| compound | symmetry | system | method | remark | result |
|---|---|---|---|---|---|
| reaction Ir(MeCp)(cod)(g) + 75/2 H2O2(g) → Ir(s) + 14 CO2(g) + 47 H2O(g) | - | cod: 1,5-cyclooctadiene | r2SCAN+rVV10//rev-vdW-DF2 | this method missed its lab check, putting depositions too far uphill | ΔE<sub>elec</sub> of reaction -120.18 eV; free energy of reaction, ΔG<sub>r</sub>, at 200 °C and a partial pressure of 1 bar for each gas -135.75 eV; free energy of reaction, ΔG<sub>r</sub>, at 300 °C and a partial pressure of 1 bar for each gas -138.83 eV; free energy of reaction, ΔG<sub>r</sub>, at 400 °C and a partial pressure of 1 bar for each gas -141.82 eV |
| beta-silicon nitride | P6<sub>3</sub>/m | boron–hydrogen complex (B<sub>Si</sub>–H<sub>i</sub>), charge 0, atom: N with 3 Si at 1.75 Å, 2.0 Å from the defect | r2SCAN ΔSCF | such values missed their lab check | N 1s binding energy shift with respect to the corresponding site in the pristine bulk 0.18 eV; N 1s BE shift referenced to the mean over N sites in the pristine host -0.12 eV; initial-state N 1s binding-energy shift with respect to the corresponding site in the pristine crystal 0.27 eV; screening contribution to the N 1s binding-energy shift with respect to the corresponding site in the pristine crystal -0.09 eV |
| SiH2(NMe2)2 adsorbed on amorphous SiO2 with 4.1 OH per nm² | - | molecular adsorbate, areal density 0.69 nm⁻² | rev-vdW-DF2//r2SCAN+rVV10 | the same calculation in r2SCAN+rVV10 missed its lab check; one small patch, and a learned potential made the glass; the surface is metastable, as it has a lower form | ΔE<sub>ads</sub> (negative means binding) -0.98 eV |
| ZrO<sub>2</sub>, polar orthorhombic phase (Pca21) | - | (001)-oriented film under -1% epitaxial (biaxial) strain, coherent switching in which polar and spacer layers interchange | DFT-PBEsol | the same calculation in r2SCAN+rVV10 missed its lab check; real films switch at far lower fields | intrinsic coercive field from max. dE/dP along the path, forward switching 10.6 MV/cm; intrinsic coercive field for backward switching, from the steepest slope of the energy path 10.6 MV/cm |
| fluorine substituting for oxygen in amorphous InGaZnO<sub>4</sub> | - | oxygen position formerly bound to one zinc (1.96 Å) and two indium atoms (2.03, 2.08 Å) | DFT (r2SCAN) | a learned potential made the glass; not checked against measurements; one site in one model | reaction energy for filling the oxygen vacancy with ½F<sub>2</sub> (charge state 0 → +1, Fermi level at the CBM, negative if favorable) -4.20 eV; reaction energy for filling the oxygen vacancy with ½F<sub>2</sub> (charge state +2 → +1, Fermi level at the CBM, negative if favorable) -4.05 eV |
| N on O's site in amorphous Ga-Zn oxide (Ga:Zn = 1:2) | - | at an O site originally bonded to Ga at 1.92 Å, Zn at 1.96 Å, Zn at 1.99 Å, Zn at 2.09 Å | DD-PBE0 | a learned potential made the glass; not checked against measurements, and a related check on crystals missed; a single hole may be bound too weakly; one site in one model | effective correlation energy U -0.45 eV |
| a-In–Ga–Zn–O with cation ratio In:Ga:Zn = 2:1:3 | - | Ga atom (neighbours O at 1.86, 1.89, 1.89 and 1.93 Å; H at 1.82 Å; nearest metal Zn at 2.87 Å; 1.82 Å from the defect) at an O vacancy holding two H (charge +2; as one H on metal and a hydroxyl; the missing O was bonded to 1 In and 3 Zn; nearest metals Zn at 1.7 Å, Zn at 2.2 Å, Zn at 2.2 Å, In at 2.5 Å and Zn at 3.0 Å) | LAK ΔSCF on r2SCAN geometries | not checked against measurements; a learned potential made the glass; without the cell's charged background, about 0.2 eV higher per unit of positive charge | gallium 2p core-level binding energy minus its mean value in the film without defects -0.07 eV |
| Si(100)-(2×1), with one OH and one H on each dimer, and every OH on the same side of the row | - | B atom (bonded to 3 H, and to O of the surface) of intact adsorbed BH3, coverage 0.85 per nm² | r2SCAN ΔSCF on r2SCAN+rVV10 geometries | its lab check passed, but had no case like this | boron 1s ionisation energy referred to the adsorbate-free surface's vacuum level after calibration against a single measured line 193.47 eV |
| amorphous In-Ga oxide (In:Ga = 1:5) | - | O atom (of a hydroxyl; neighbours Ga at 1.91 Å (which has 4 O), Ga at 1.97 Å (5 O); H at 0.999 Å; 1.0 Å from the defect) at interstitial H (charge +1; as a hydroxyl; nearest metals Ga at 2.3 Å, Ga at 2.4 Å, Ga at 2.5 Å, In at 3.1 Å and In at 3.2 Å) | r2SCAN ΔSCF | a learned potential made the glass; without the cell's charged background, about 0.2 eV higher per unit of positive charge | oxygen 1s core-level binding energy minus its mean value in the film without defects 1.59 eV |
| reaction Ru(EtCp)(dmpd)(g) + 14 (CH3)2NNH2(g) → Ru(s) + 14 CH3NCH2(g) + 14 HCN(g) + 24 H2(g) | - | dmpd: 2,4-dimethylpentadienyl | ωB97M(2) with measured sublimation enthalpies | the same calculation in ωB97M-V missed its lab check | ΔH<sub>rxn</sub>(298 K) 19.40 eV |
| gaseous GaCl3(CO)⁺ | - | doublet, cation of: carbonyltrichlorogallium | ωB97X-D3(BJ) | - | Ga Hirshfeld charge 0.55 e; lowest Cl Hirshfeld atomic charge -0.06 e; maximum Hirshfeld partial charge among the Cl atoms 0.10 e; total Hirshfeld charge of the carbon monoxide ligand 0.31 e; Hirshfeld spin population on the Ga atom 0.01; lowest Hirshfeld spin population among the chlorine atoms 0.00 |
| the reaction MoOI4* → MoOI3* + I* on Mo(321) | - | - | harmonic transition-state theory on r2SCAN+rVV10//rev-vdW-DF2 | the same calculation in rev-vdW-DF2 missed its lab check on barriers; a pose with a barely broken bond is lower | base-10 logarithm of the per-site reverse rate constant in s⁻¹ at 300 °C and unit coverages -6.4 |
| HfO<sub>2</sub> (hafnium oxide) | Pca2<sub>1</sub> | indium in an interstitial position (In<sub>i</sub>), in the lowest-energy configuration along its migration path | hybrid DFT (HSE06) | depends on the cell's size; not checked against measurements | relaxation volume ΔV<sub>rel</sub> of the +3 charge state, Fermi energy at the valence band edge 27.5 Å^3; relaxation volume in charge state +3 with the Fermi level at the conduction band minimum 31.7 Å^3 |
| dissociative attachment process e + FeH(CO)<sub>2</sub> → H + Fe(CO)<sub>2</sub>⁻ in the gas phase | - | - | B2GP-PLYP-D3(BJ)//ωB97X-D3(BJ) | not checked against measurements; a ground state's spin is unsure; spin-contaminated | thermochemical threshold at 0 K 1.45 eV |
| carbon impurity at a Σ13 (510)/[001] symmetric tilt grain boundary in face-centered cubic copper | - | interstitial occupancy, solute areal density of 3.07×10¹⁴ cm⁻² | LAK + Landauer transport | the same calculation in r2SCAN missed its lab check on pure metals' clean boundaries; may not be converged | RA_doped − RA_clean 0.325 fΩ m²; RA product 0.440 fΩ m²; average electron reflection coefficient 33.1 %; ballistic Landauer conductance per unit area 0.7532 ×10¹⁵ S/m² |
| a-In–Ga–Zn–O with cation ratio In:Ga:Zn = 2:2:1 | - | Ga atom (bonded to 5 O; 3.66 Å from the defect) at interstitial H (charge +1; as a hydroxyl; nearest metals Ga at 2.4 Å, In at 2.5 Å, Ga at 2.5 Å, Zn at 2.6 Å and Ga at 2.9 Å) | DFT (r2SCAN) | not checked against measurements; a learned potential made the glass; without the cell's charged background, about 0.2 eV higher per unit of positive charge; with the core hole its sign may differ | initial-state Ga 1s core-level binding energy shift relative to the Ga average in the defect-free film -0.22 eV; initial-state Ga 1s core-level binding energy shift relative to the same atom in the defect-free structure 0.13 eV |
| interstitially incorporated Al in H-containing amorphous SiBCN (8% H) | - | charge state +1, averaged over cells | DFT (r2SCAN) | not checked against measurements; the glass is a bond-switching model; the guest binds to a flaw of the glass in some cells; a lower path may be missing | E<sub>m</sub> for migration 10 Å away from the lowest-energy site 5.10 eV |
| bare α-Al2O3(0001) | - | surface Al atom (bonded to 3 O, and to Cl of the adsorbate; 0.2 Å above the adsorbate-free surface's top heavy atom) beside intact adsorbed SiCl4, coverage 0.73 per nm² | r2SCAN on r2SCAN+rVV10 geometries | at best metastable, as a reacted form is lower | ground-state partial charge on Al from Bader analysis 2.46 e; Al Bader charge (core-hole state, incl. hole charge) 2.88 e |
| bare CoSi2(111), ending in a Si-Co-Si trilayer | - | C atom (bonded to H, 2 C and Hf; one of 5 alike) of intact adsorbed HfCp(NMe2)3, coverage 0.91 per nm² | r2SCAN on r2SCAN+rVV10 geometries | - | ground-state partial charge on C from Bader analysis -0.17 e; difference between the highest and lowest initial-state C 1s shifts of like atoms 0.10 eV |
| Ge(OH)<sub>3</sub>-NHGe(OH)<sub>3</sub> + HF reaction in water (Ge–N cleavage, cluster model of an oxidized Ge nitride surface) | - | 1 M etchant, 3 more waters treated explicitly, associative channel | ωB97M-V/C-PCM//B3LYP-D4 | this method missed its lab check; the change with temperature is unreliable | log10 of the Eyring rate constant per bond (s⁻¹) at 80 °C and 1 M etchant 5.8 |
| splitting of CHCHCHC* into CHCHC* and CH* on the (010) face of NiSi terminated by nickel and silicon (b the shortest axis, c the longest) | - | - | r2SCAN+rVV10//rev-vdW-DF2 | not checked against measurements; the surface itself rearranges | reaction energy relative to isolated adsorbed species, without coadsorbate interactions -0.04 eV |
| an O vacancy holding one H in amorphous In-Ga-Zn oxide (In:Ga:Zn = 5:1:3) | - | - | HISS | a learned potential made the glass; not checked against measurements; leaves out levels buried in the valence band; some of its traps are shallow in r2SCAN, and may ionise in a larger cell | inter-site standard deviation of the occupied defect-state Kohn-Sham eigenvalue, charge -1 0.29 eV |
| bare RuAl(110) surface | - | C atom (in CF; bonded to F, and to 2 Ru of the surface) of reacted CF2 (split into CF (on Ru) and F (on Al)), surface coverage 1.00 nm⁻² | PBEsol ΔSCF on r2SCAN+rVV10 geometries | its lab check passed, but had no case like this; other products may be lower | C 1s BE (vs. E<sub>F</sub>, one-point calibration to experiment) 285.66 eV |
| amorphous ternary oxide containing indium and zinc in a mole ratio of 2 to 1 | - | O atom (neighbours Zn at 1.97 Å (which has 4 O), In at 2.16 Å (7 O), In at 2.18 Å (5 O), In at 2.21 Å (5 O); 2.51 Å from the defect) at interstitial H (charge -1; as H on metal; nearest metals In at 1.9 Å, In at 1.9 Å, In at 3.0 Å, In at 3.1 Å and In at 3.4 Å) | HSE06 on r2SCAN geometries | such values missed their lab check; a learned potential made the glass; the structure isn't a minimum in HSE06; usually not the lowest form at this charge | ¹⁷O C_Q 1.44 MHz; electric-field-gradient (EFG) asymmetry η 0.31 |